| formula | space group | system | theory | remark | ΔE_sub [eV] |
|---|---|---|---|---|---|
| orthorhombic Ba-La-In compound BaLa3In2 | No. 26 | point defect Sn_In (10-fold site), 1/8 substitution | PBEsol | - | -0.8 |
| monoclinic TiPt3S3Se5 | No. 8 | point defect Te_Se (site 5 of 5), 1/10 substitution | rVV10 | doubtful: it relaxed to a cell whose proportions differ from the given one's by over 8% | 0.2 |
| Ge11SiC4 | Pm | B substituting for C (site 1 of 4), 1 in 8 | revTPSS | doubtful: it includes the strain energy of another functional's geometry | -1.1 |
| tetragonal silver copper chloride AgCu2Cl4 | No. 111 | point defect Hg_Cu, 1/8 substitution | PBEsol | - | -0.1 |
| tetragonal W-Mo-Ni compound WMoNi2 | No. 123 | point defect Fe_W, 1/8 substitution | r2SCAN | - | 0.0 |
| trirutile Ta2VO6 | - | point defect S_O (site 2 of 2), 1/24 substitution | OFR2 | not the ground state; doubtful: it includes the strain energy of another functional's geometry | 4.4 |
| monoclinic Ru-Ni-Cu-Al compound Ru2NiCuAl4 | No. 8 | point defect Fe_Ni, 1/4 substitution | PBEsol | - | 0.6 |
| HfPd6Ag | P4/mmm | Pt substituting for Pd (next to 4 Ag and 8 Pd), 1 in 24 | OFR2 | - | 0.0 |
| Heusler-type Mn3Si | - | point defect Cr_Si, 1/8 substitution | r2SCAN | doubtful: two programs disagree under PBEsol | 3.1 |
| pyrite-type PtN2 | - | point defect Nb_Pt, 1/8 substitution | r2SCAN | - | -0.6 |
| rhombohedral yttrium scandium oxide YScO3 | No. 146 | point defect La_Sc (site 2 of 2), 1/8 substitution | PET-OMat-S+D3(BJ) (machine-learned potential) | - | -0.1 |
| CdZn2Te3 | Cc | Cu substituting for Cd, 1 in 6 | HSE06 | doubtful: it includes the strain energy of another functional's geometry | 1.5 |